DFT results

compound  symmetry  case  method  remark  E_surf [J m-2]
Sr3La2Te10  No. 139  (112) slab  r²SCAN+rVV10  -  0.53
ZnIn2GeN4  No. 82  (103) slab  r²SCAN+rVV10  may be polar  2.35
ThOsSb3  Pbcm  (100) surface  DFT-r2SCAN  perhaps lowered by a distortion  0.99
Sc2SnTe4  No. 62  (102) slab  DFT-r2SCAN  -  0.38